Simulation summary

AsGaNa in C2/m; PET-OMat-S (machine-learned potential); Hill-averaged shear modulus G$_H$: 14.20 GPa; VRH Young's modulus: 36.98 GPa; Hill-averaged Poisson ratio: 0.303; polycrystalline longitudinal sound velocity: 3.604 km/s; S-wave velocity of the polycrystalline material: 1.917 km/s; Debye temperature derived from elastic moduli: 221.0 K
ZrPt2In5 in I4/mmm; PET-OMat-S (machine-learned potential); Hill-averaged shear modulus G$_H$: 28.52 GPa; VRH Young's modulus: 76.93 GPa; second-order elastic constant C$_{11}$: 121.3 GPa; second-order elastic constant C$_{12}$: 54.81 GPa; second-order elastic constant C$_{13}$: 70.66 GPa; second-order elastic constant C$_{33}$: 132.7 GPa
NaLa2TlSe4 in P2/m; PET-OMat-S (machine-learned potential); Hill-averaged shear modulus G$_H$: 17.91 GPa; VRH Young's modulus: 45.52 GPa; Hill-averaged Poisson ratio: 0.271; polycrystalline longitudinal sound velocity: 3.231 km/s; S-wave velocity of the polycrystalline material: 1.811 km/s; Debye temperature derived from elastic moduli: 190.6 K
Cu2Ag3Sn in Cmmm; PET-OMAD-S (machine-learned potential) (remark: doubtful: it relaxed to a cell whose proportions differ from the given one's by over 8%); Hill-averaged shear modulus G$_H$: 28.33 GPa; VRH Young's modulus: 78.29 GPa; Hill-averaged Poisson ratio: 0.382; polycrystalline longitudinal sound velocity: 3.857 km/s; S-wave velocity of the polycrystalline material: 1.687 km/s; Debye temperature derived from elastic moduli: 225.9 K
GaHf$_4$Pt in I422; PET-OMAD-S (machine-learned potential); Hill-averaged shear modulus G$_H$: 26.23 GPa; VRH Young's modulus: 73.74 GPa; second-order elastic constant C$_{11}$: 173.5 GPa; second-order elastic constant C$_{12}$: 136.0 GPa; second-order elastic constant C$_{13}$: 101.1 GPa; second-order elastic constant C$_{33}$: 157.7 GPa
BiLuO$_7$Si$_2$ in C2; MACE-MPA-0 (machine-learned potential); Hill-averaged shear modulus G$_H$: 53.01 GPa; VRH Young's modulus: 139.4 GPa; Hill-averaged Poisson ratio: 0.315; polycrystalline longitudinal sound velocity: 5.619 km/s; S-wave velocity of the polycrystalline material: 2.921 km/s; Debye temperature derived from elastic moduli: 409.6 K
RuPd8 in I4/mmm; PET-OMat-S (machine-learned potential); Hill-averaged shear modulus G$_H$: 53.95 GPa; VRH Young's modulus: 144.6 GPa; second-order elastic constant C$_{11}$: 246.6 GPa; second-order elastic constant C$_{12}$: 84.18 GPa; second-order elastic constant C$_{13}$: 126.8 GPa; second-order elastic constant C$_{33}$: 186.9 GPa
ordered Ca$_2$Sn$_{0.5}$Ge$_{0.5}$S$_3$ in C2/m; SevenNet-l3i5 (machine-learned potential); Hill-averaged shear modulus G$_H$: 31.07 GPa; VRH Young's modulus: 78.06 GPa; Hill-averaged Poisson ratio: 0.256; polycrystalline longitudinal sound velocity: 5.421 km/s; S-wave velocity of the polycrystalline material: 3.105 km/s; Debye temperature derived from elastic moduli: 359.3 K
BMgN$_3$Sr$_2$ in P4/mmm; MACE-MPA-0 (machine-learned potential); Hill-averaged shear modulus G$_H$: 25.31 GPa; VRH Young's modulus: 68.85 GPa; second-order elastic constant C$_{11}$: 150.9 GPa; second-order elastic constant C$_{12}$: 34.53 GPa; second-order elastic constant C$_{13}$: 67.77 GPa; second-order elastic constant C$_{33}$: 99.21 GPa
Co$_2$Cu$_3$Ta$_3$ in P$\bar{6}$2m; MACE-MPA-0 (machine-learned potential); Hill-averaged shear modulus G$_H$: 62.23 GPa; VRH Young's modulus: 165.9 GPa; second-order elastic constant C$_{11}$: 250.3 GPa; second-order elastic constant C$_{12}$: 107.5 GPa; second-order elastic constant C$_{13}$: 140.8 GPa; second-order elastic constant C$_{33}$: 209.4 GPa
AlWZr$_2$ in P4/mmm; PET-MAD-S 1.6 (machine-learned potential); Hill-averaged shear modulus G$_H$: 39.06 GPa; VRH Young's modulus: 104.9 GPa; second-order elastic constant C$_{11}$: 154.8 GPa; second-order elastic constant C$_{12}$: 95.03 GPa; second-order elastic constant C$_{13}$: 88.33 GPa; second-order elastic constant C$_{33}$: 147.1 GPa
Al$_5$Ru$_6$Si in Cmmm; PET-MAD-S 1.6 (machine-learned potential); Hill-averaged shear modulus G$_H$: 114.0 GPa; VRH Young's modulus: 289.2 GPa; Hill-averaged Poisson ratio: 0.268; polycrystalline longitudinal sound velocity: 6.642 km/s; S-wave velocity of the polycrystalline material: 3.739 km/s; Debye temperature derived from elastic moduli: 526.0 K
GaLi$_8$ in I4/mmm; PET-OMat-S (machine-learned potential) (remark: doubtful: it relaxed to a cell whose proportions differ from the given one's by over 8%); Hill-averaged shear modulus G$_H$: 6.89 GPa; VRH Young's modulus: 18.27 GPa; second-order elastic constant C$_{11}$: 34.65 GPa; second-order elastic constant C$_{12}$: 1.09 GPa; second-order elastic constant C$_{13}$: 15.34 GPa; second-order elastic constant C$_{33}$: 25.85 GPa
Rh$_4$SnZn$_3$ in I4/mmm; PET-MAD-S 1.6 (machine-learned potential); Hill-averaged shear modulus G$_H$: 82.46 GPa; VRH Young's modulus: 213.4 GPa; second-order elastic constant C$_{11}$: 289.4 GPa; second-order elastic constant C$_{12}$: 104.0 GPa; second-order elastic constant C$_{13}$: 124.3 GPa; second-order elastic constant C$_{33}$: 270.5 GPa
Cu$_2$Si$_4$VZr in P4mm; PET-OMat-S (machine-learned potential); Hill-averaged shear modulus G$_H$: 80.46 GPa; VRH Young's modulus: 201.8 GPa; second-order elastic constant C$_{11}$: 223.8 GPa; second-order elastic constant C$_{12}$: 115.8 GPa; second-order elastic constant C$_{13}$: 91.12 GPa; second-order elastic constant C$_{33}$: 196.1 GPa
La$_2$O$_6$W in C2/m; PET-OMat-S (machine-learned potential); Hill-averaged shear modulus G$_H$: 46.34 GPa; VRH Young's modulus: 121.7 GPa; Hill-averaged Poisson ratio: 0.313; polycrystalline longitudinal sound velocity: 4.990 km/s; S-wave velocity of the polycrystalline material: 2.603 km/s; Debye temperature derived from elastic moduli: 351.2 K
Mg$_5$PrY$_2$ in I4/mmm; SevenNet-0 (machine-learned potential); Hill-averaged shear modulus G$_H$: 15.77 GPa; VRH Young's modulus: 41.93 GPa; second-order elastic constant C$_{11}$: 66.53 GPa; second-order elastic constant C$_{12}$: 23.05 GPa; second-order elastic constant C$_{13}$: 34.19 GPa; second-order elastic constant C$_{33}$: 52.00 GPa
BrOTl in Pmmn; rev-vdW-DF2; Hill-averaged shear modulus G$_H$: 13.91 GPa; VRH Young's modulus: 35.94 GPa; Hill-averaged Poisson ratio: 0.292
TiNiAl6 in C2/m, C2/m order with 83% unlike pairs; MEAM (force field) (remark: doubtful: it relaxed to a cell whose proportions differ from the given one's by over 8%); Hill-averaged shear modulus G$_H$: 40.68 GPa; VRH Young's modulus: 109.5 GPa; maximum zone-centre vibrational frequency of the computational cell: 399.2 1/cm; Hill-averaged Poisson ratio: 0.346; polycrystalline longitudinal sound velocity: 6.887 km/s; S-wave velocity of the polycrystalline material: 3.339 km/s
Mo$_2$Nb$_3$Ta$_2$ in R$\bar{3}$m; PET-OMAD-S (machine-learned potential); Hill-averaged shear modulus G$_H$: 47.95 GPa; VRH Young's modulus: 132.3 GPa; second-order elastic constant C$_{11}$: 240.1 GPa; second-order elastic constant C$_{12}$: 152.1 GPa; second-order elastic constant C$_{13}$: 155.2 GPa; second-order elastic constant C$_{33}$: 245.7 GPa
Al$_2$Co$_3$PtRh$_2$ in Pmmm; MACE-MPA-0 (machine-learned potential); Hill-averaged shear modulus G$_H$: 67.56 GPa; VRH Young's modulus: 180.9 GPa; Hill-averaged Poisson ratio: 0.339; polycrystalline longitudinal sound velocity: 5.256 km/s; S-wave velocity of the polycrystalline material: 2.597 km/s; Debye temperature derived from elastic moduli: 368.3 K
Co$_4$Ir$_2$TaTi in Pmm2; GGA-PBEsol; Hill-averaged shear modulus G$_H$: 147.6 GPa; VRH Young's modulus: 375.3 GPa; Hill-averaged Poisson ratio: 0.272; polycrystalline longitudinal sound velocity: 5.762 km/s; S-wave velocity of the polycrystalline material: 3.226 km/s; Debye temperature derived from elastic moduli: 461.5 K
Ni$_3$Si$_4$Ti$_2$ in P$\bar{3}$m1; MACE-MPA-0 (machine-learned potential); Hill-averaged shear modulus G$_H$: 41.20 GPa; VRH Young's modulus: 112.0 GPa; second-order elastic constant C$_{11}$: 193.4 GPa; second-order elastic constant C$_{12}$: 90.01 GPa; second-order elastic constant C$_{13}$: 108.1 GPa; second-order elastic constant C$_{33}$: 195.3 GPa
Fe$_4$TiZn in F$\bar{4}$3m; PET-OMat-S (machine-learned potential); Hill-averaged shear modulus G$_H$: 90.57 GPa; VRH Young's modulus: 224.9 GPa; second-order elastic constant C$_{11}$: 243.9 GPa; second-order elastic constant C$_{12}$: 95.67 GPa; second-order elastic constant C$_{44}$: 103.6 GPa; Hill-averaged Poisson ratio: 0.242